DFT results

Crystal; Space group; System; Method; Remark; Result; experimental value
orthorhombic ScVSn2; Pmn2_1; spins alternating (001) planes; r2SCAN; doubtful: it includes the strain energy of another functional's geometry; energy relative to the ferromagnetic start -26.68 meV per V atom; -
trigonal SiC; P3m1; -; PBEsol; -; calculated band gap 1.63 eV; SiC (4H, P63mc): band gap 3.26 eV (indirect)
rhombohedral BiAl3O6; R3; -; r2SCAN; -; calculated smallest direct gap 3.292 eV; -
rhombohedral BaAu4P2; R-3m; -; MACE-MPA-0 (machine-learned potential); without LO-TO splitting; highest zone-center phonon frequency 171 cm-1; -
orthorhombic NbV2In; Ama2; +1.5% biaxial strain in the (001) plane, other dimensions held; PBE; -; "mean distance to the nearest neighbour 2.651 Å; shortest distance from Nb to its first shell of neighbours 2.615 Å; longest distance from Nb to its first shell of neighbours 3.135 Å"; -
Al2PAs; R3m; -; revPBE+D3(BJ); -; formation energy -0.45 eV/atom; -
CsCl-type RuSi; Pm-3m; -; PBE; -; volume 12.7 Å³/atom; -
orthorhombic Ba4Ti3O10; Cmce; +1.2% uniaxial strain along [010]; rigid-ion Morse (force field); doubtful; "energy relative to the unstrained cell 1.254 meV/atom; uniaxial stress, positive in tension 2.399 GPa"; -